First-principles data

At the r2SCAN level, Cs$_{3}$SbO$_{4}$ (No. 59) shows a density of 4.75 g/cm³, an energy above competing phases of 7 meV/atom and a cohesive energy of 3.70 eV/atom. At the rev-vdW-DF2 level, Tl$_{2}$SrXeSe$_{2}$ (No. 166) shows a magnetic moment of 0.00 μB per atom. At the r²SCAN+rVV10 level, BSe (No. 166) shows a magnetic moment of 0.00 μB per atom. At the r²SCAN+U level, KVTeO$_{6}$ (No. 143) shows a magnetic moment of 0.00 μB per atom. At the HSE (33% exact exchange) defect energies in mass action level, GaSb co-doped with 10^19.3 cm⁻³ Cd and 10^18.3 cm⁻³ Se and grown at 400 °C with an anion share of 0 shows a log10 of the holes per cm³ of 19.25, a log10 of the compensating charge per cm³ of 16.11 and a supersaturation of 0.211 eV. According to r²SCAN+rVV10, Na3TaO4 (C2/c) has a magnetic moment of 0.00 μB per atom. At the r²SCAN+rVV10 level, the (331) surface of Li2RhPb (F-43m) shows a surface energy of 1.04 J/m². Experiment gives ZrV2O7 (Pa-3) a density of 3.0223 g/cm³ (cubic, ceramic, 300 K, XRD Rietveld refinement). According to r2SCAN, cubic ZrV$_{2}$O$_{7}$ (No. 205) has a density of 2.86 g/cm³, an energy above competing phases of -37 meV/atom and a cohesive energy of 6.38 eV/atom.